Formula & System & Theory & Remark & Initial-state Ga 1s binding-energy shift (relative to its element's mean in the defect-free film) [eV] & Initial-state Ga 1s binding-energy shift (relative to the same atom without the defect) [eV] \\
\hline
underdense amorphous InGaZnO4 of density 5.24 g/cm³ & Ga atom (bonded to 5 O; to 4 O without the defect; 3.78 Å from the defect) at an O vacancy (charge 0; the missing O was bonded to 2 In and 1 Zn; nearest metals In at 1.6 Å, In at 1.7 Å, Zn at 2.2 Å, Ga at 3.2 Å and Zn at 3.3 Å) & r2SCAN meta-GGA & not checked against measurements; a learned potential made the glass; with the core hole its sign may differ & -0.05 & -0.06 \\